compound & system & method & remark & shortest nonbonded Br···N distance between adsorbate Br and surface N [Å] & largest change in bromine-hydrogen bond length on adsorption [Å] \\
\hline
HBr adsorbed on NH₂/NH₃-terminated AlN(0001), 3 NH₂ and 1 NH₃ per 4 top Al atoms & 1.00 intact molecules per nm² & r²SCAN+rVV10 & the slab has an unscreened polarization field; at best metastable, as a reacted form is lower in r2SCAN+rVV10 & 3.13 & 0.008 \\